## SrPt2InSb (P2_1/m, monoclinic), (010) slab, 4.5-Å-thick slab
HSE06 results
remark: doubtful
work function φ: 3.19 eV

## Ge3Si4 (I-4m2), neutral Ge vacancy (site 4 of 4), 28-atom cell
LDA results
calculated HOMO-LUMO energy gap ΔEHL: 0.000 eV

## YPd2Si2 (I4/mmm, tetragonal), (100) slab, 8.2-Å-thick slab
SevenNet-0 (machine-learned potential) results
surface energy per unit area: 1.16 J m⁻²

## Zr2TiN (Immm, orthorhombic), (010) slab, 8.1-Å-thick slab
vdW-DF3-opt2 results
N(E) within ~0.2 eV of EF: 0.938 states/eV per atom